{"formula": "BiSr2Ba2Sb", "sg": "Imm2", "xc": "LAK", "remark": "doubtful: it includes the strain energy of another functional's geometry", "mixing energy relative to Ba4BiSb and Sr4BiSb in the I4mm structure [meV/atom]": 23.59}